Computed values

Q: What does GGA-PBEsol give for Ca₂ScCuO₆ (space group #225)?
A: The average DOS within approximately ±0.4 eV of the Fermi level is 0.466 states/eV per atom and the highest Γ-point phonon frequency of the simulation cell is 763.4 cm⁻¹.

Task: estimate the r²SCAN result for CaHgBr₂ (space group #166).
Answer: conduction-band effective mass 0.57 mₑ

Q: What does r²SCAN give for the point defect Al_Sn in Nb₅Sn (space group #12) (site fraction 1/4)?
A: The average DOS within approximately ±0.4 eV of the Fermi level is 0.822 states/eV per atom.

Task: estimate the r2SCAN+D3(BJ) result for the point defect Mo_Al in CaTi2O4-type magnesium aluminate (site fraction 1/12).
Answer: net spin magnetic moment per cell 3 μB and largest on-site spin moment 1.827 μB

Q: What does GGA-PBEsol give for Cl substituting for I (site 2 of 2) in EuLaI4 (space group C2/c) (1 in 16)?
A: The degree of spin polarisation around E_F is 15.77 %, the net spin magnetic moment per cell is 28.25 μB and the largest on-site spin moment is 6.950 μB.

Q: What does HSEsol+SOC give for HfZrMoZn(110) (space group #216) (slab thickness = 4.7 Å)?
A: The average DOS within approximately ±0.2 eV of the Fermi level is 0.859 states/eV per atom.

Q: What does SevenNet-0 (machine-learned potential) give for Mo₅Al (space group #12)?
A: The V/N is 15.8 Å³ per atom.

Task: estimate the r²SCAN result for the (001) surface of AuAgSn2 (space group P21/m) (7.0 Å film).
Answer: E_surf 0.45 J m⁻²